Computed values

Formula, Case, Theory, Remark, Solute segregation energy from its most stable site in bulk Ir to the most favourable segregation site (negative for exothermic segregation) [eV]
"aluminum at a Σ5 coincidence-site-lattice symmetric tilt boundary in fcc Ir, (310) plane and [001] tilt axis", 1.07 solutes per nm² of boundary, PBEsol, the same calculation in r2SCAN missed its lab check, -0.23